Relaxed structures from a DFT study of interstitial O near the interface of amorphous Hf0.5Zr0.5O2 on amorphous SiO2

They can include metastable forms and reference structures, such as a clean host or a free molecule. Learned potentials proposed many of the starting structures, and made any amorphous part.

A periodic cell (Hf40O301Si70Zr40, charge +1, net moment 1 μB), relaxed in HSE06:
451
Lattice="11 11 0 -11 11 0 0 0 24.4819" pbc="T T T"
Hf -2.973 7.353 0.107
O -3.961 14.677 0.079
O 7.044 14.675 0.126
Zr -7.627 10.793 0.225
Si 7.988 13.344 0.21
Si -2.972 13.387 0.191
Hf -2.974 18.358 0.165
Zr 3.24 10.744 0.269
O 0.753 8.635 0.423
O 1.223 3.28 0.561
O 1.187 14.289 0.561
O 0.797 19.833 0.589
Hf -6.663 7.598 0.912
Hf 4.314 7.61 0.915
O 7.023 12.225 0.952
O -3.912 12.264 0.954
O -1.693 2.769 1.089
O -1.661 13.815 1.081
Zr -0.374 15.699 1.144
Zr -0.381 4.628 1.15
O -4.741 8.03 1.202
Hf -0.218 10.223 1.214
O 6.225 7.996 1.273
O 1.529 11.247 1.327
O -9.256 11.306 1.347
O -2.289 5.819 1.412
O -1.953 8.722 1.372
O -2.273 16.785 1.425
Zr -3.684 10.108 1.468
O -2.034 19.674 1.494
Hf -0.102 21.509 1.453
Zr 7.267 10.063 1.55
O 3.357 9.241 1.914
O -7.458 9.318 1.891
O 3.94 11.848 1.9
O -6.92 11.937 1.865
O -1.854 11.166 2
O 9.034 11.127 2.065
Zr 2.244 13.149 2.091
Zr -8.668 13.173 2.059
O 0.613 5.889 2.326
O 0.631 16.976 2.319
O 3.438 6.7 2.497
O 4.229 14.308 2.47
O -6.782 14.405 2.545
O 3.42 17.716 2.476
Hf 5.667 12.898 2.719
Hf -5.276 12.984 2.701
O 0.171 1.39 2.927
O 0.223 9.049 2.934
O -5.077 10.845 2.946
O 5.807 10.788 2.957
O -3.548 14.016 2.994
O 7.373 13.963 2.959
O 0.247 20.18 3.025
Hf -1.754 1.898 3.138
Hf -3.165 4.943 3.061
O 0.302 12.738 3.074
Hf -1.674 12.927 3.104
O -1.224 4.133 3.212
O -1.125 15.171 3.226
Hf -3.052 15.991 3.172
Hf 1.665 7.604 3.286
O -3.404 9.162 3.283
Hf 1.681 18.688 3.27
O 1.511 3.485 3.396
Zr -1.634 8.252 3.429
O 7.557 9.232 3.443
O 1.846 14.72 3.383
O -5.09 5.456 3.521
Zr 3.664 10.447 3.54
Zr -7.202 10.508 3.513
Zr -1.63 19.387 3.505
Zr 3.87 15.977 3.618
O -4.98 16.544 3.599
Zr 4.055 5.115 3.71
O -8.372 12.091 3.937
O 2.59 12.073 3.979
O -2.704 6.606 4.193
O -2.615 17.715 4.225
Zr 0.418 16.071 4.349
Zr 0.346 4.987 4.366
O -2.707 11.612 4.39
O -0.072 7.101 4.502
O -8.153 8.806 4.471
O 2.709 8.762 4.542
O 8.218 11.645 4.468
O 0.001 18.2 4.503
O 2.2 5.96 4.622
O -5.604 12.727 4.637
O 5.441 12.662 4.702
O 2.224 17.062 4.659
Hf 1.118 2.012 4.948
Zr -4.232 10.134 4.851
Zr 6.652 10.229 4.944
Hf 1.164 13.039 5.048
O -0.994 2.385 5.196
O -6.229 10.222 5.238
O 4.646 10.181 5.239
O -0.976 13.403 5.248
O -3.459 4.384 5.341
O -1.744 9.012 5.348
O 3.886 3.902 5.355
O -4.789 8.208 5.436
O 3.946 14.917 5.369
O -3.292 15.493 5.364
Zr -4.454 6.236 5.509
O 6.185 8.285 5.546
O -1.633 20.13 5.467
O 4.536 6.339 5.589
O -10.685 11.183 5.574
O 4.521 17.317 5.615
Zr -4.357 17.363 5.597
O 0.324 11.234 5.708
O 1.317 14.928 5.82
O 1.273 3.881 5.855
O -0.773 16.359 6.037
O -0.869 5.27 6.054
Hf -6.789 8.369 6.135
Hf 4.127 8.387 6.207
Zr 9.284 11.358 6.158
Zr -1.754 11.478 6.155
Zr -1.175 7.29 6.325
Hf -6.592 13.179 6.297
Hf 4.512 13.232 6.387
Zr -0.968 18.401 6.358
Zr -2.081 3.654 6.517
Hf 2.755 5.193 6.615
O -8.663 12.527 6.617
Zr -1.935 14.731 6.564
Hf 2.815 16.201 6.634
O -3.679 10.726 6.724
O 2.502 12.694 6.672
O 7.434 10.614 6.827
O -3.019 6.674 7.031
O -2.765 17.864 7.087
O -8.037 9.642 7.197
Zr 0.897 10.056 7.193
Zr -9.798 10.444 7.177
O 8.399 12.842 7.221
O -2.614 12.934 7.216
O 0.427 8.038 7.254
O 2.856 9.804 7.305
O 0.563 19.37 7.277
O 2.94 7.104 7.369
O 4.963 11.552 7.543
O -5.101 13.836 7.575
O 3.229 18.029 7.561
O -6.235 11.681 7.714
O 5.941 13.893 7.695
O -4.727 16.779 7.651
O -1.119 10.381 7.785
O 3.397 3.62 7.876
O 5.034 8.644 8.01
O -5.881 8.77 7.955
O 10.297 10.788 7.957
O 3.438 14.747 8.018
O 1.216 16.65 7.961
O 1.251 5.437 8.125
O 0.138 14.057 8.105
O 0.122 2.89 8.273
O 5.041 5.626 8.331
O -5.254 5.74 8.272
Zr -4.2 11.964 8.297
Zr 6.805 11.979 8.312
O -2.169 4.26 8.45
O -2.089 15.311 8.531
Zr 1.953 2.334 8.626
Zr 1.893 13.219 8.583
O 1.041 11.369 8.713
Hf 1.639 18.496 8.821
Hf -7.007 10.293 8.938
O -8.989 11.314 8.889
Hf -3.271 6.001 8.97
Hf 1.66 7.342 8.956
Hf 4.021 10.378 8.965
Hf -3.105 17.109 8.991
Zr -0.224 4.623 9.293
O -1.297 6.515 9.268
Hf -5.885 14.669 9.273
Zr -0.075 15.665 9.278
O -1.13 17.579 9.292
Hf -6.119 7.363 9.375
Hf 5.099 15.011 9.366
Hf 4.762 7.412 9.556
O -4.909 10.451 9.613
O -2.48 12.124 9.646
O 3.427 12.301 9.599
O -7.858 8.533 9.681
O 3.113 8.634 9.682
O 0.399 8.868 9.716
O 6.046 10.41 9.66
Zr -0.808 10.776 9.775
O 8.415 12.051 9.783
O 6.823 7.531 9.885
O -4.101 7.58 9.876
Zr 10.116 10.705 9.932
O -7.34 13.18 9.899
O 0.397 19.967 9.884
O -4.14 15.591 10.035
O 3.297 6.102 10.084
O -4.824 13.147 10.113
O 3.814 16.804 10.092
O 5.966 13.186 10.171
O -4.075 4.571 10.253
O 1.456 14.586 10.396
O 1.414 3.616 10.484
Hf -2.906 13.936 10.527
O 1.108 17.262 10.499
O 0.818 6.199 10.611
O -1.968 9.318 10.708
Hf 7.926 13.833 10.712
O 9.007 9.207 10.79
O -1.209 3.657 10.948
O -1.083 14.785 10.939
O 0.067 0.962 11.013
Zr -0.712 7.654 10.981
Zr -3.969 9.395 11.028
Zr 7.001 9.326 11.08
O -0.083 11.994 11.088
Zr -0.558 18.592 11.055
O 4.018 14.657 11.164
O -5.96 8.442 11.311
O -7.112 10.761 11.304
O -6.934 14.803 11.272
O 5.035 8.33 11.445
O 3.881 10.609 11.438
Hf 4.195 12.67 11.53
Hf 2.385 5.19 11.617
Hf 2.618 16.108 11.553
Hf -6.827 12.739 11.82
O -2.126 17.589 11.915
Hf 0.233 2.671 11.954
O -2.148 6.643 12.012
Hf 0.295 13.671 11.985
Si -6.874 9.421 12.232
O -3.709 10.925 12.219
O 7.273 10.84 12.27
Si 4.139 9.333 12.377
O -2.962 13.431 12.408
O 2.368 12.919 12.475
O -8.651 12.909 12.611
O 7.881 13.35 12.572
O 0.305 7.847 12.651
O 0.435 18.513 12.729
O -8.17 8.87 13.014
O 5.436 12.569 13.042
O 0.919 4.389 13.077
O -3.838 8.241 13.056
O 7.216 8.155 13.077
Si -3.841 12.261 13.105
O -5.395 12.745 13.109
O 3.426 16.994 13.138
O 3.385 5.902 13.184
O 2.886 8.694 13.166
Si 6.98 12.138 13.184
O 0.923 15.347 13.175
Si -2.704 7.1 13.429
Si -2.668 17.971 13.366
O -5.857 9.832 13.458
O 5.186 9.711 13.586
O 0.158 1.988 13.835
O 0.283 12.891 13.848
O -9.488 10.816 14.01
Si -9.371 12.395 14.021
Si 1.81 12.425 13.953
O 1.938 10.855 14.093
Si -0.019 7.636 14.206
Si -4.901 8.771 14.216
O -3.352 16.771 14.191
O -1.448 4.223 14.337
O -3.372 5.941 14.322
Si 6.149 8.613 14.268
Si 0.037 18.428 14.28
O -1.566 18.696 14.312
O -1.618 7.86 14.367
Si -8.866 9.402 14.399
Si 0.137 4.608 14.531
Si 4.259 6.029 14.53
O 5.336 7.257 14.515
Si 2.239 9.356 14.513
Si 4.265 17.14 14.502
O -5.74 7.444 14.553
O -3.355 11.962 14.616
O -1.437 15.106 14.586
O 7.431 11.839 14.699
Si 0.17 15.474 14.652
O 5.036 15.723 14.703
O 0.341 6.181 14.774
O -6.058 15.569 14.76
O 0.88 8.68 15.028
O 2.754 13.109 15.047
O 0.337 17.04 14.997
O 0.933 19.538 15.013
O -8.38 12.93 15.143
Si -2.659 4.816 15.25
O -3.961 9.482 15.322
Si -2.722 15.781 15.321
O 7.053 9.304 15.414
O -7.775 9.567 15.563
O 3.288 9.303 15.733
O -3.825 3.851 15.833
Si -3.217 10.883 15.79
O 0.627 3.892 15.887
O 3.486 6.338 15.934
Si 7.603 10.785 15.887
O -3.896 14.803 15.899
O 3.414 17.349 15.883
O 0.677 14.757 16.004
Si 5.567 14.976 16.043
Si -5.513 14.858 16.121
O -1.667 10.854 16.289
O 4.958 13.504 16.305
O -6.188 13.402 16.403
O -1.888 5.432 16.523
O 9.125 10.862 16.453
Si 3.446 12.992 16.497
Si -7.732 12.961 16.623
O -2.177 16.669 16.558
O 0.187 1.48 16.948
O 0.432 12.315 17.029
Si -7.635 9.989 17.112
O 6.68 11.205 17.137
O -3.975 11.32 17.141
O 3.309 11.514 17.091
Si 0.776 2.991 17.216
Si 3.355 9.927 17.216
O -8.003 11.538 17.314
Si 0.96 13.849 17.298
O 5.026 15.853 17.311
Si 4.112 17.197 17.344
Si 4.277 6.217 17.354
O -6.094 9.931 17.447
O -6.053 15.733 17.388
O 2.371 2.977 17.504
O 5.583 7.163 17.501
Si -0.915 11.563 17.549
O 2.563 13.893 17.511
Si 9.927 11.682 17.604
O -5.855 7.394 17.683
O 4.75 9.597 17.906
Si -2.174 5.724 18.076
O -8.479 9.01 18.057
O -3.521 6.541 18.172
O 2.296 9.191 18.186
Si -4.779 10.402 18.177
Si -2.061 16.729 18.159
Si 6.127 10.278 18.317
O -1.762 12.721 18.334
O 9.035 12.83 18.348
O 0.02 3.524 18.549
O 3.246 6.657 18.51
O 2.994 17.389 18.499
O -0.955 6.582 18.648
O -4.028 9.036 18.622
O 7.081 9.01 18.633
O -0.722 17.506 18.614
Si -4.619 7.535 18.708
O -0.63 10.448 18.686
O 0.256 14.343 18.672
Si 6.51 7.499 18.782
O 10.371 10.669 18.785
O -2.187 15.245 18.752
O -3.26 17.513 18.833
O -2.418 4.361 18.9
Si -1.433 3.127 19.172
Si 2.563 7.958 19.217
Si -1.256 14.019 19.168
Si 2.624 18.838 19.169
O -5.043 11.267 19.501
O 5.932 11.175 19.625
O 1.162 7.498 19.779
O 1.214 18.705 19.873
Si -0.378 7.196 20.009
Si -0.311 18.255 19.984
O -5.023 7.126 20.226
O 5.754 7.258 20.181
Si -1.122 10.168 20.203
O -7.309 8.309 20.306
Si 9.865 10.217 20.262
O -1.148 19.607 20.305
O -1.125 8.574 20.425
O 3.478 8.457 20.474
O -2.603 10.742 20.48
O 8.378 10.751 20.58
Si -4.019 11.469 20.721
O -1.417 2.86 20.781
Si 6.959 11.466 20.82
O -1.369 13.831 20.783
O -3.835 13.047 20.922
O 7.126 13.056 20.936
O -0.555 6.112 21.205
Si -6.243 7.502 21.225
O -0.106 10.921 21.223
O -0.497 17.221 21.223
Si 4.623 7.614 21.26
O 10.848 10.878 21.372
Si -2.681 13.821 21.737
Si -2.716 2.82 21.756
O 3.906 6.287 21.835
O 3.975 17.211 21.802
O -4.716 10.866 22.033
O -3.249 4.289 22.142
O -3.225 15.292 22.107
O 6.279 10.937 22.175
O -5.612 8.426 22.419
O 5.361 8.477 22.434
O 1.041 7.481 22.628
O 1.017 1.896 22.692
Si -0.326 6.552 22.748
Si 0.417 11.321 22.687
O 0.987 12.854 22.705
Si -10.567 11.37 22.784
O -5.81 15.232 22.803
Si -0.332 17.646 22.778
O 1.018 18.593 22.763
O 2.592 4.135 22.89
O 2.583 15.089 22.896
O 5.175 15.169 22.865
Si 3.873 5.157 23.001
O 1.707 10.263 23.014
Si 3.864 16.114 23.004
Si -4.858 9.695 23.098
O -9.257 10.333 23.085
Si 6.087 9.718 23.181
O -2.462 13.044 23.16
O 8.495 13.024 23.17
Si -4.337 4.594 23.308
O -1.568 7.413 23.25
Si -4.316 15.62 23.269
O -1.591 18.478 23.282
Si 1.981 2.826 23.619
Si 1.595 8.648 23.558
Si 1.942 13.796 23.636
O -4.249 6.13 23.699
O -4.217 17.147 23.689
Si 1.586 19.748 23.696
O -0.177 5.337 23.815
O -0.178 16.402 23.812
O -3.475 9.333 23.861
O 7.464 9.336 23.948
O -0.588 10.989 23.875
O -7.821 8.648 24.008
O 3.161 8.605 23.963
O 10.503 11.14 24.054
O -7.883 12.841 24.235
O 3.044 12.787 24.276
O 3.925 5.928 24.413
O -5.686 10.297 24.372
O 3.895 16.932 24.389
O 5.199 10.233 24.45

A periodic cell (Hf40O301Si70Zr40), relaxed in HSE06:
451
Lattice="11 11 0 -11 11 0 0 0 24.4819" pbc="T T T"
Hf -2.967 7.363 0.143
O -3.944 14.691 0.098
O 7.044 14.702 0.072
Hf -2.966 18.361 0.145
Si -2.981 13.38 0.206
Si 8.002 13.389 0.195
Zr -7.707 10.778 0.258
Zr 3.298 10.752 0.262
O 0.729 19.725 0.436
O 0.78 8.67 0.467
O 1.207 3.292 0.577
O 1.2 14.278 0.552
Hf -6.675 7.61 0.913
Hf 4.33 7.59 0.944
O -3.94 12.258 0.946
O 7.043 12.269 0.939
O -1.687 2.818 1.086
O -1.668 13.806 1.089
Zr -0.367 15.683 1.143
Zr -0.387 4.669 1.171
O -4.756 8.005 1.226
O 6.246 8.008 1.238
Hf -0.195 10.265 1.262
O 1.582 11.242 1.313
O -9.402 11.274 1.3
Hf -0.197 21.332 1.272
O -1.949 8.731 1.403
O -2.265 16.83 1.442
O -1.962 19.742 1.4
O -2.292 5.851 1.481
Zr -3.693 10.112 1.499
Zr 7.29 10.11 1.498
O -7.593 9.269 1.925
O 3.437 9.266 1.905
O -7.017 11.893 1.903
O 3.972 11.88 1.895
O -1.887 11.162 1.994
O 9.082 11.169 1.993
Zr -8.767 13.133 2.109
Zr 2.235 13.124 2.086
O 0.637 5.904 2.342
O 0.666 16.923 2.298
O 3.44 6.699 2.522
O 4.227 14.355 2.502
O 3.451 17.708 2.487
O -6.784 14.372 2.557
Hf 5.682 12.943 2.723
Hf -5.315 12.958 2.726
O -5.128 10.816 2.939
O 5.847 10.817 2.929
O 0.261 20.126 2.932
O 0.235 1.577 3.001
O 0.236 9.075 2.959
O 0.268 12.627 3.025
O -3.584 13.997 2.985
O 7.397 14.008 2.973
Hf -1.712 1.928 3.115
Hf -1.688 12.919 3.108
O -1.182 4.16 3.237
Hf -3.121 4.975 3.179
O -1.144 15.158 3.214
Hf -3.081 15.969 3.167
Hf 1.672 7.614 3.315
O -3.415 9.164 3.318
O 7.58 9.2 3.333
Hf 1.709 18.674 3.275
O 1.736 14.605 3.428
Zr -1.617 19.331 3.433
O 1.647 3.557 3.465
Zr -1.626 8.278 3.456
Zr -7.266 10.48 3.542
Zr 3.701 10.465 3.537
O -5.053 5.491 3.607
O -5.014 16.505 3.6
Zr 3.996 5.057 3.733
Zr 3.949 16.021 3.662
O -8.417 12.051 3.977
O 2.585 12.056 3.963
O -2.626 17.692 4.22
O -2.668 6.656 4.294
Zr 0.418 16.043 4.342
Zr 0.383 5.01 4.407
O -2.739 11.612 4.386
O 8.231 11.639 4.382
O -0.009 18.165 4.446
O -0.054 7.119 4.512
O -8.238 8.806 4.548
O 2.734 8.79 4.535
O 2.231 17.031 4.642
O 2.211 5.989 4.666
O -5.624 12.692 4.663
O 5.411 12.702 4.677
Zr -4.273 10.141 4.864
Zr 6.687 10.182 4.87
Hf 1.136 2.038 5.018
Hf 1.168 13.045 5.023
O -0.985 2.402 5.215
O -6.272 10.194 5.237
O 4.692 10.187 5.224
O -0.962 13.383 5.212
O -3.289 15.469 5.345
O -1.643 20.112 5.337
O -3.387 4.427 5.397
O -1.691 9.066 5.359
O -7.073 14.905 5.425
O 3.939 14.931 5.381
O -4.806 8.217 5.479
O 6.196 8.26 5.494
Zr -4.455 6.26 5.628
O 4.527 6.347 5.604
O -10.698 11.214 5.627
Zr -4.388 17.329 5.577
O 4.509 17.341 5.646
O 0.339 11.219 5.698
O 1.309 14.929 5.846
O 1.302 3.907 5.897
O -0.777 16.35 6.026
O -0.829 5.307 6.102
Zr -1.732 11.422 6.122
Zr 9.248 11.387 6.107
Hf -6.822 8.405 6.215
Hf 4.145 8.394 6.205
Zr -1.162 7.316 6.344
Zr -1.033 18.377 6.285
Hf -6.576 13.146 6.365
Hf 4.505 13.238 6.388
Zr -1.932 14.695 6.549
Zr -2.003 3.663 6.589
Hf 2.796 16.201 6.643
Hf 2.795 5.189 6.689
O -3.634 10.669 6.724
O 7.36 10.663 6.729
O -8.601 12.573 6.666
O 2.489 12.692 6.651
O -2.99 6.725 7.088
O -2.795 17.86 7.069
Zr 0.927 10.068 7.194
Zr -10.011 10.214 7.175
O 8.398 12.849 7.197
O -2.599 12.89 7.186
O 0.566 19.163 7.226
O 0.443 8.056 7.277
O 2.882 9.818 7.297
O 2.955 7.124 7.389
O -8.108 9.743 7.356
O 4.943 11.574 7.55
O 3.19 18.047 7.547
O -6.088 11.531 7.575
O -5.094 13.795 7.638
O -4.745 16.74 7.622
O 5.948 13.903 7.676
O -1.104 10.38 7.798
O 9.961 10.409 7.788
O 3.388 3.603 7.998
O 5.058 8.648 8.001
O -5.875 8.752 7.972
O 3.45 14.729 7.997
O 0.025 2.989 8.143
O 1.277 5.453 8.15
O 0.097 14.027 8.1
O 1.255 16.57 8.055
O -5.229 5.758 8.246
O 5.03 5.637 8.318
Zr -4.18 11.93 8.256
Zr 6.812 11.98 8.281
O -2.219 4.242 8.523
O -2.104 15.314 8.471
Zr 1.832 2.269 8.602
Zr 1.881 13.227 8.56
O 1.05 11.366 8.723
O -9.905 11.379 8.797
Hf 1.684 18.448 8.886
Hf -3.261 6.014 9.012
Hf 1.676 7.337 8.979
Hf -6.95 10.377 9.022
Hf 4.032 10.398 8.969
Hf -3.118 17.086 8.957
Zr -0.222 4.623 9.314
O -1.275 6.51 9.276
Hf -5.924 14.715 9.311
Hf 5.107 15.014 9.338
Zr -0.122 15.639 9.278
O -1.175 17.524 9.347
Hf -6.111 7.382 9.414
Hf 4.774 7.434 9.559
O 6.076 10.412 9.63
O 3.414 12.317 9.588
O -7.532 12.392 9.603
O -7.818 8.556 9.71
O 3.129 8.654 9.683
O -4.916 10.441 9.651
O -2.542 12.12 9.686
O 8.434 12.09 9.708
O 0.408 8.861 9.758
Zr -0.809 10.738 9.783
Zr 10.188 10.744 9.786
O 0.427 19.919 9.767
O 6.838 7.51 9.888
O -4.088 7.592 9.894
O -4.147 15.566 10.02
O 3.766 16.824 10.047
O 3.318 6.123 10.086
O 5.97 13.192 10.147
O -4.989 13.131 10.195
O -4.108 4.592 10.275
O 1.362 3.52 10.427
O 1.426 14.568 10.371
O 0.848 6.156 10.625
Hf -3.008 13.883 10.608
O 1.088 17.276 10.573
O -1.96 9.29 10.732
O 9.05 9.253 10.704
Hf 7.957 13.857 10.661
O -1.158 14.706 10.932
O -1.2 3.685 10.974
Zr -0.68 7.617 11.003
Zr 7.056 9.343 11.038
Zr -0.572 18.648 11.036
Zr -3.957 9.372 11.072
O -0.098 11.951 11.103
O -7.034 14.721 11.076
O 4.012 14.666 11.123
O -0.131 0.921 11.157
O -5.921 8.361 11.373
O 5.07 8.359 11.439
O -7.131 10.631 11.375
O 3.914 10.632 11.4
Hf 4.218 12.689 11.507
Hf 2.466 5.086 11.578
Hf -6.874 12.701 11.56
Hf 2.602 16.084 11.553
Hf 0.283 13.652 11.938
Hf 0.213 2.626 11.998
O -2.141 6.595 11.985
O -2.065 17.654 12.02
O 7.264 10.846 12.244
O -3.705 10.903 12.25
Si -6.845 9.333 12.299
Si 4.158 9.361 12.352
O 2.375 12.908 12.444
O -8.673 12.911 12.499
O -3.145 13.438 12.484
O 7.913 13.351 12.525
O 0.311 7.774 12.682
O 0.375 18.843 12.719
O -5.575 12.618 13.011
O 5.459 12.6 13.022
O 0.924 4.35 13.121
O 3.409 5.911 13.127
O -3.782 8.206 13.078
O 7.225 8.212 13.102
O -8.094 8.729 13.127
O 2.871 8.74 13.104
Si -4.013 12.219 13.122
Si 7.003 12.157 13.15
O 0.989 15.372 13.057
O 3.449 16.907 13.151
Si -2.69 7.016 13.416
Si -2.631 18.076 13.447
O -5.816 9.76 13.509
O 5.17 9.755 13.584
O 0.283 12.945 13.817
O 0.245 1.909 13.882
Si 1.8 12.442 13.92
Si -9.238 12.416 13.977
O -9.147 10.84 14.093
O 1.856 10.868 14.075
O -3.385 5.826 14.249
Si -0.004 7.567 14.238
Si -4.87 8.682 14.238
Si 6.137 8.67 14.274
O -1.392 15.164 14.348
O -3.306 16.888 14.299
Si 0.046 18.59 14.266
O -1.61 7.739 14.388
O -1.555 18.819 14.412
O -1.422 4.182 14.496
Si 4.267 6.058 14.476
O -5.675 7.326 14.508
O 5.312 7.318 14.532
Si -8.731 9.36 14.492
Si 2.209 9.37 14.457
Si 0.204 15.554 14.511
Si 4.298 17.052 14.507
Si 0.177 4.564 14.591
O -3.577 11.938 14.653
O 7.457 11.859 14.669
O -5.968 15.638 14.688
O 0.382 6.138 14.848
O 5.016 15.612 14.752
O 0.386 17.126 14.798
O 0.878 8.663 15.012
O 2.739 13.132 15.014
O -8.268 13.089 15.055
O 0.97 19.619 15.081
Si -2.616 15.763 15.243
Si -2.697 4.798 15.301
O -3.983 9.399 15.38
O 7.046 9.357 15.427
O 3.284 9.332 15.653
O -7.649 9.381 15.69
Si -3.402 10.873 15.832
O -3.81 14.82 15.828
O 3.421 6.29 15.857
Si 7.703 10.815 15.852
O 7.159 14.797 15.889
O 0.667 14.862 15.892
O 3.505 17.336 15.91
O 0.671 3.863 15.96
Si -5.422 14.936 16.044
Si 5.542 14.88 16.104
O 9.264 10.877 16.32
O -6.07 13.481 16.338
O -1.873 10.924 16.381
O 4.88 13.423 16.392
Si -7.598 13.003 16.517
Si 3.325 12.987 16.508
O -1.873 16.403 16.523
O -2.088 5.619 16.551
O 0.231 12.453 16.949
O 0.35 1.405 16.97
Si 3.334 9.952 17.135
O -4.293 11.282 17.111
O -7.792 11.54 17.136
O 3.005 11.516 17.064
Si 0.908 2.928 17.248
Si -7.64 9.952 17.197
O 6.94 11.261 17.195
Si 0.833 13.958 17.21
Si 4.138 6.191 17.311
O -5.954 15.838 17.301
Si 4.288 17.223 17.333
O 5.015 15.766 17.37
O 2.51 2.942 17.488
O -5.458 7.235 17.497
Si 10.039 11.624 17.543
O 2.431 13.929 17.479
O 5.198 7.373 17.616
Si -1.054 11.674 17.564
O 4.809 9.898 17.681
O -6.237 9.691 17.89
Si -2.059 5.735 18.15
O -8.674 9.142 18.133
O 2.412 9.068 18.113
Si -2.139 16.71 18.074
O -3.489 17.516 18.201
Si -4.849 10.35 18.285
Si 6.182 10.367 18.282
O 9.182 12.769 18.332
O -1.911 12.819 18.358
O 3.023 6.433 18.46
O 3.244 17.61 18.498
O 0.192 3.417 18.618
O -0.712 6.485 18.614
O -3.921 9.065 18.61
O 0.092 14.495 18.554
O -0.927 17.591 18.636
O -3.257 6.583 18.731
Si 6.387 7.5 18.7
O 6.97 9.008 18.676
O 10.387 10.54 18.696
O -0.659 10.594 18.703
O -2.255 4.285 18.809
Si -4.494 7.554 18.753
O -2.35 15.349 18.907
Si -1.296 3.061 19.167
Si 2.607 7.85 19.167
Si -1.365 14.114 19.176
Si 2.583 18.93 19.188
O -5.019 11.244 19.598
O 5.959 11.246 19.598
O 1.184 18.502 19.777
O 1.225 7.624 19.901
Si -0.31 7.215 19.993
Si -0.362 18.223 19.995
O 5.933 7.071 20.198
O -5.203 7.277 20.175
Si -1.112 10.189 20.206
Si 9.902 10.214 20.209
O 3.683 8.325 20.294
O -1.13 8.581 20.301
O -7.491 8.443 20.432
O -1.093 19.615 20.385
O 8.417 10.762 20.511
O -2.582 10.745 20.573
O -1.351 2.847 20.783
Si -3.994 11.48 20.804
Si 7.007 11.49 20.783
O -1.356 13.863 20.788
O -3.814 13.065 20.946
O 7.186 13.074 20.921
O -0.541 6.17 21.216
Si 4.75 7.518 21.21
Si -6.359 7.607 21.242
O -0.071 10.874 21.249
O 10.913 10.947 21.247
O -0.556 17.166 21.21
Si -2.661 2.841 21.743
O 3.961 6.256 21.834
Si -2.659 13.838 21.759
O 3.919 17.277 21.811
O -3.205 4.313 22.102
O -4.701 10.928 22.135
O 6.337 10.935 22.128
O -3.207 15.306 22.128
O -5.649 8.482 22.428
O 5.415 8.473 22.356
O 1.034 18.545 22.645
O 1.014 1.897 22.702
O 1.056 7.492 22.68
Si 0.453 11.313 22.703
Si -10.558 11.365 22.705
O 1.019 12.85 22.694
Si -0.332 6.595 22.768
O -5.796 15.205 22.826
O 5.202 15.235 22.787
Si -0.33 17.611 22.754
O 2.603 4.121 22.912
O 2.608 15.1 22.898
Si 3.889 5.137 23.016
O -9.265 10.309 23.021
O 1.749 10.263 23.034
Si 3.875 16.147 22.987
Si 6.124 9.713 23.125
Si -4.894 9.72 23.153
O -2.45 13.051 23.176
O 8.535 13.059 23.166
Si -4.307 4.631 23.255
O -1.564 7.47 23.272
Si -4.307 15.619 23.284
O -1.576 18.457 23.267
Si 1.971 2.821 23.647
Si 1.622 8.656 23.603
Si 1.969 13.797 23.63
Si 1.588 19.706 23.585
O -4.203 6.162 23.658
O -4.218 17.153 23.68
O -0.209 5.368 23.827
O -0.165 16.385 23.804
O -3.511 9.342 23.91
O 7.491 9.334 23.908
O -0.546 11.003 23.902
O 10.448 11.065 23.908
O -7.844 8.634 23.99
O 3.195 8.595 23.983
O -7.912 12.812 24.255
O 3.077 12.792 24.259
O 3.937 5.918 24.42
O -5.752 10.267 24.429
O 5.244 10.262 24.385
O 3.931 16.939 24.388
